Calculated properties

r²SCAN+rVV10 gives K2YbMgBi2 (P-4m2) (at 300 K) a median mean free path of heat-carrying phonons of 39 nm, a κ-weighted median phonon speed of 1.4 km/s and a median relaxation time of heat-carrying phonons of 24 ps.
DFT (r2SCAN) predicts that lanthanum dititanate (La2Ti2O7) (P2_1) (at 300 K) has a median mean free path of heat-carrying phonons of 8.5 nm, a κ-weighted median phonon speed of 2.6 km/s and a median relaxation time of heat-carrying phonons of 3.3 ps.
r²SCAN+U gives LiMnF4 (P2_1/c) (at 300 K) a median mean free path of heat-carrying phonons of 6.7 nm, a κ-weighted median phonon speed of 2.7 km/s and a median relaxation time of heat-carrying phonons of 2.3 ps.
DFT (r2SCAN) gives tin(IV) oxide (SnO2) (Pbcn) (at 600 K) a median mean free path of heat-carrying phonons of 43 nm, a κ-weighted median phonon speed of 3.2 km/s and a median relaxation time of heat-carrying phonons of 12 ps.
DFT (r2SCAN) predicts that vanadium(II) sulfide (VS) (Cmcm) (at 600 K) has a median mean free path of heat-carrying phonons of 21 nm, a κ-weighted median phonon speed of 3.6 km/s and a median relaxation time of heat-carrying phonons of 5.3 ps.
DFT (r2SCAN) predicts that orthorhombic lithium titanium oxyphosphate (at 300 K) has a median mean free path of heat-carrying phonons of 10 nm, a κ-weighted median phonon speed of 3.9 km/s and a median relaxation time of heat-carrying phonons of 2.9 ps.
r²SCAN+U gives MgMo2O5 (Cmcm) (at 600 K) a median mean free path of heat-carrying phonons of 14 nm, a κ-weighted median phonon speed of 3.4 km/s and a median relaxation time of heat-carrying phonons of 3.5 ps.
DFT (r2SCAN) gives La2SnO2S3 (Pnma) (at 300 K) a median mean free path of heat-carrying phonons of 20 nm, a κ-weighted median phonon speed of 2.4 km/s and a median relaxation time of heat-carrying phonons of 8.7 ps.
r²SCAN+U gives ferric fluoride (FeF3) (Fd-3m) (at 600 K) a median mean free path of heat-carrying phonons of 13 nm, a κ-weighted median phonon speed of 3.1 km/s and a median relaxation time of heat-carrying phonons of 4.0 ps.
r²SCAN+U gives NiFeGaO4 (Imma) (at 600 K) a median mean free path of heat-carrying phonons of 68 nm, a κ-weighted median phonon speed of 3.9 km/s and a median relaxation time of heat-carrying phonons of 13 ps.
r²SCAN+rVV10 predicts that LiSrBi (Pnma) (at 300 K) has a median mean free path of heat-carrying phonons of 26 nm, a κ-weighted median phonon speed of 1.6 km/s and a median relaxation time of heat-carrying phonons of 18 ps.
DFT (r2SCAN) gives Y3ONTe2 (Pnma) (at 600 K) a median mean free path of heat-carrying phonons of 8.8 nm, a κ-weighted median phonon speed of 1.9 km/s and a median relaxation time of heat-carrying phonons of 4.5 ps.
DFT (r2SCAN) predicts that Sr2TbCu2GaO7 (Ima2) (at 300 K) has a median mean free path of heat-carrying phonons of 14 nm, a κ-weighted median phonon speed of 2.6 km/s and a median relaxation time of heat-carrying phonons of 5.4 ps.
DFT (r2SCAN) predicts that D019 Mn3Ge (at 600 K) has a median mean free path of heat-carrying phonons of 4.1 nm, a κ-weighted median phonon speed of 2.2 km/s and a median relaxation time of heat-carrying phonons of 2.0 ps.
DFT (r2SCAN) gives YAl2N3 (Cmc21) (at 300 K) a median mean free path of heat-carrying phonons of 150 nm, a κ-weighted median phonon speed of 4.0 km/s and a median relaxation time of heat-carrying phonons of 33 ps.
r²SCAN+rVV10 gives CsYHgSe3 (Cmcm) (at 300 K) a median mean free path of heat-carrying phonons of 9.1 nm, a κ-weighted median phonon speed of 1.5 km/s and a median relaxation time of heat-carrying phonons of 8.2 ps.
DFT (r2SCAN) predicts that YAl7N8 (Cm) (at 600 K) has a median mean free path of heat-carrying phonons of 34 nm, a κ-weighted median phonon speed of 4.4 km/s and a median relaxation time of heat-carrying phonons of 8.9 ps.
DFT (r2SCAN) predicts that Ca2ScTaO6 (P21/m) (at 600 K) has a median mean free path of heat-carrying phonons of 8.6 nm, a κ-weighted median phonon speed of 3.2 km/s and a median relaxation time of heat-carrying phonons of 2.7 ps.
r²SCAN+rVV10 predicts that HoAgTe2 (P-421m) (at 300 K) has a median mean free path of heat-carrying phonons of 31 nm, a κ-weighted median phonon speed of 1.6 km/s and a median relaxation time of heat-carrying phonons of 19 ps.
r²SCAN+rVV10 gives Al2TeSe4 (I4/m) (at 300 K) a median mean free path of heat-carrying phonons of 52 nm, a κ-weighted median phonon speed of 2.0 km/s and a median relaxation time of heat-carrying phonons of 23 ps.
DFT (r2SCAN) predicts that BiAlIrO6 (P-31c) (at 300 K) has a median mean free path of heat-carrying phonons of 21 nm, a κ-weighted median phonon speed of 2.2 km/s and a median relaxation time of heat-carrying phonons of 10 ps.
DFT (r2SCAN) gives BaSiO3 (C2/c) (at 600 K) a median mean free path of heat-carrying phonons of 20 nm, a κ-weighted median phonon speed of 2.6 km/s and a median relaxation time of heat-carrying phonons of 5.6 ps.
DFT (r2SCAN) predicts that CaCu3Ga2Sb2O12 (Pn-3) (at 300 K) has a median mean free path of heat-carrying phonons of 58 nm, a κ-weighted median phonon speed of 3.8 km/s and a median relaxation time of heat-carrying phonons of 12 ps.
DFT (r2SCAN) predicts that MnGa2Se2S2 (P1) (at 300 K) has a median mean free path of heat-carrying phonons of 120 nm, a κ-weighted median phonon speed of 2.4 km/s and a median relaxation time of heat-carrying phonons of 46 ps.